DFT results

Formula  Space group  Case  Theory  Remark  Result
Cu3LaS3  No. 148  selenium replacing sulfur (SeS), 1 in every 12 substituted  N12  doubtful: it includes the strain energy of another functional's geometry  substitutional energy 0.29 eV
Hf3Se10Ta2  No. 12  freestanding sheet, thickness of 2 layers  r²SCAN+D3(BJ)  -  mean nearest-neighbor separation 2.623 Å; thickness between the outermost atoms 9.533 Å; average spacing between adjacent layers 6.239 Å
(010) As4GaIn4P surface  No. 8  film thickness 4.2 Å  PBEsol  -  VBM depth below vacuum 5.19 eV
FeAsO4 (ferric arsenate)  No. 5  -  PBEsol  -  unit-cell parameter a 7.460 Å; cell length b 7.855 Å; cell length c 5.276 Å
AgHfZn  -  (11-20)-cut slab, ~9 Å thick, outermost Ag replaced by Mg  PBEsol  -  workfunction 4.40 eV
Zr3S  I-4  -  PET-OMat-S (machine-learned potential)  -  volume 19.5 Å^3/atom
CsCl-type RuSi  Pm-3m  Pb substituting for Ru, 6.25% Pb  r2SCAN  -  mean density of states in a window of roughly ±0.4 eV centred on EF 0.299 states/eV per atom
Mg6CuGa2  P-62m  neutral Mg vacancy (13-fold site), 27-atom cell, from the pure elements  MACE-MPA-0 (machine-learned potential)  -  defect formation energy 0.87 eV
CdSr3CaO5  Cm  -  r2SCAN  -  mass per unit volume 5.232 g/cm³; mean nearest-neighbor separation 2.441 Å; unit-cell parameter a 11.71 Å; cell length b 3.557 Å; cell length c 8.670 Å; angle between the a and c axes of the conventional cell 119.5 °
Hf3S3Se7Sn2  No. 156  antimony replacing sulfur (SbS) (site 2 of 3), 1 in every 9 substituted  BEEF-vdW  -  computed energy separation between the highest filled and lowest empty states 0.000 eV
(11-20) Li2Nb2SSe3 surface  No. 156  film thickness 5.2 Å  r²SCAN+D3(BJ)-ATM  -  electron affinity χ 4.50 eV
Sr4MgZnAs4  Cm  -  HSE06  -  computed energy gap 1.46 eV
InSbSe2  No. 166  phosphorus replacing selenium (PSe), 1 in every 14 substituted  PET-OMAD-S (machine-learned potential)  -  substitutional energy 0.51 eV
Ge9Sn5  No. 8  neutral tin-site vacancy (VSn) (site 2 of 5), in the germanium-rich limit, using a cell of 42 atoms  PBEsol  -  defect formation energy 2.16 eV
AgIr3Sc4  No. 166  -  r2SCAN  -  computed energy gap 0.00 eV
Ge2Ni5S8Sb  No. 111  intermediate defect pair  HSE06  doubtful: it includes the strain energy of another functional's geometry  pairwise interaction energy ΔE_int (positive = repulsive) 0.205 eV